Simulation summary

Na2H2Te (C2/c)
functional: GW (G₀W₀@r2SCAN)
computed smallest direct gap: 4.763 eV